First-principles data

## SiC [P63mc], Ge on Si's site at the triple Shockley stacking fault (5,3) on (0001), 4H polytype, Zhdanov numbers counted towards the Si face, charge 0, relative to its hexagonal site in the bulk
PBEsol on rescaled r2SCAN geometries (VASP) results
remark: not checked against measurements
site energy (0.9 Å from the fault's middle towards the anion face, in cubic stacking): 0.019 eV
site energy (1.6 Å from the fault's middle towards the cation face, in hexagonal stacking): -0.001 eV